Sc₃CoC₄ [Immm] was studied in DFT (r2SCAN), where its unscreened plasma energy of the conduction electrons equals 2.34 eV, its smallest principal Drude plasma energy ħω_p equals 1.29 eV, its lowest plasmon energy equals 21.84 eV, its solar absorptivity of the opaque material equals 55 %, its fraction of daylight transmitted by a 10-nm-thick film equals 32 % and its spectral width of the hyperbolic regime equals 0.24 eV.
Within r²SCAN+rVV10, Ra₄SbBr₄ [C2/m] is found to have a bare plasma frequency ω_pl of 1.71 eV, an RMS Fermi velocity of 3.50 ×10⁵ m/s, a λ × ρ_0 of 62.5 ×10⁻¹⁶ Ω m², a minimum plasma frequency of 1.00 eV, a maximum plasma frequency of 2.31 eV and a ρλ product along the best axis of 34.7 ×10⁻¹⁶ Ω m².
Within r²SCAN+rVV10, C7H6N2O5 [Cc] is found to have an electron effective mass along the c axis of 5.0 m₀ and a m_e*[010] of 29 m₀.
Sc₆Cu₅Si [Cmmm] was studied in DFT (r2SCAN), where its 3d orbital population per Sc atom (occupied states) equals 1.9, its centroid of the occupied Sc 3d PDOS (E_F = 0) equals -2.03 eV, its 3d orbital population per Cu atom (occupied states) equals 9.7, its centroid of the occupied Cu 3d PDOS (E_F = 0) equals -3.37 eV, its 3p orbital population per Si atom (occupied states) equals 3.5 and its centroid of the occupied Si 3p PDOS (E_F = 0) equals -2.81 eV.